| Formula | Case | Functional | Remark | Result |
|---|---|---|---|---|
| low-density amorphous structure of InGaZnO₄ at 4.75 grams per cubic centimetre | Zn atom (bonded to 4 O; 3.30 Å from the defect) at an O vacancy holding one H (charge -1; as H on metal; the missing O was bonded to 2 In and 1 Ga; nearest metals Ga at 1.9 Å, In at 2.0 Å, In at 2.2 Å, Zn at 3.3 Å and Zn at 3.4 Å) | LAK on r2SCAN geometries | such values missed their lab check; a learned potential made the glass; the structure isn't a minimum in HSE06; metals trap two of the electrons, and in HSE06 such forms are almost never as stable as charge +1 | ⁶⁷Zn NMR quadrupolar coupling parameter C_Q 40.8 MHz |
| amorphous indium gallium zinc oxide with an atomic ratio of In:Ga:Zn = 1:3:6 | Zn atom (neighbours O at 1.82, 1.89 and 1.97 Å; nearest metal Ga at 2.81 Å; 2.3 Å from the defect) at an O vacancy (charge +2; the missing O was bonded to 4 Zn; nearest metals Zn at 2.2 Å, Zn at 2.3 Å, Zn at 2.5 Å, Zn at 2.6 Å and Zn at 2.7 Å) | LAK on r2SCAN geometries | such values missed their lab check; a learned potential made the glass | ⁶⁷Zn NMR quadrupolar coupling parameter C_Q 52.3 MHz; asymmetry ηQ of the quadrupole coupling tensor 0.58 |